polar dissociation of an isolated MoO₂HCl molecule to MoO₂Cl⁺ and H⁻ by electron impact | CCSD(T)//ωB97X-D3(BJ) (remark: not checked against measurements; some of this molecule's thresholds have a large triples correction) | thermodynamic energy threshold E_thr at 0 K: 11.55 eV
gas-phase ion-pair formation e⁻ + FeCpCl(CO) → FeCpCl⁻ + CO⁺ + e⁻ | PBE0-D3(BJ)//ωB97X-D3(BJ) (remark: not checked against measurements; a ground state's spin is unsure) | thermodynamic energy threshold E_thr at 0 K: 13.27 eV
dissociative electron attachment to gas-phase ZrF₂(OH) yielding ZrF(OH)⁻ + F | ωB97M-V//ωB97X-D3(BJ) (remark: not checked against measurements) | thermodynamic energy threshold E_thr at 0 K: 6.10 eV
dissociative electron ionisation of an isolated SbH₂Br molecule giving neutral SbHBr, H⁺ and 2 outgoing electrons | ωB97M-V//ωB97X-D3(BJ) (remark: not checked against measurements) | thermodynamic energy threshold E_thr at 0 K: 16.11 eV
gas-phase dissociative ionization e⁻ + EtCpH → C7H9 (SMILES C[CH]C1=CC=CC1) + H⁺ + 2 e⁻, parent molecule: 1-ethylcyclopentadiene | CCSD(T)//ωB97X-D3(BJ) | thermodynamic energy threshold E_thr at 0 K: 16.99 eV
the gas-phase dissociative ionization e⁻ + RuClBr3 → RuBr3⁺ + Cl + 2 e⁻ | r2SCAN-D4//ωB97X-D3(BJ) (remark: not checked against measurements; a ground state's spin is unsure) | thermodynamic energy threshold E_thr at 0 K: 11.55 eV
the gas-phase dissociative ionization e⁻ + ZrCl4(PMe3) → ZrCl3(PMe3) + Cl⁺ + 2 e⁻ | r2SCAN-D4//ωB97X-D3(BJ) (remark: not checked against measurements) | thermodynamic energy threshold E_thr at 0 K: 17.72 eV
polar dissociation of an isolated YCl₃(OH₂) molecule to YCl₂(OH₂)⁺ and Cl⁻ by electron impact | B2GP-PLYP-D3(BJ)//ωB97X-D3(BJ) (remark: not checked against measurements) | thermodynamic energy threshold E_thr at 0 K: 7.77 eV